Calculated properties

compound & space group & system & method & remark & density of states within about 0.4 eV of the Fermi level [states/eV per atom] \\
\hline
Ti$_{5}$Al$_{2}$C$_{3}$ & R$\bar{3}$m, #166 & neutral antisite aluminum on the titanium sublattice (site 3 of 3), supercell of 40 atoms & DFT-r2SCAN & - & 0.307 \\
ScZrRu$_{3}$Ni$_{3}$ & P$\bar{4}$m2, #115 & - & DFT (LDA) & - & 1.040 \\
CoNiSi$_{4}$ & C2/m, #12 & - & DFT-r2SCAN & - & 0.162 \\
TaWSi$_{4}$ & Cmmm, #65 & neutral tantalum-site vacancy, supercell of 36 atoms & DFT-PBEsol & - & 0.281 \\
Sn$_{3}$Ge$_{2}$Si & P3m1, #156 & bismuth-for-tin substitution (next to 3 Ge and 1 Sn), 1-in-12 replacement & DFT-PBE & - & 0.144 \\
4H-NbSe2 & P-6m2 & - & DFT (LDA) & doubtful & 0.727 \\
TaMoS$_{4}$ & P$\bar{6}$m2, #187 & arsenic-for-sulfur substitution (next to 3 Ta), 6.25% As doping & PBE+D3(BJ) & - & 0.367 \\
C15 TaV2 & Fd-3m & neutral Ta vacancy, 24-atom cell & DFT-PBE & doubtful & 1.241 \\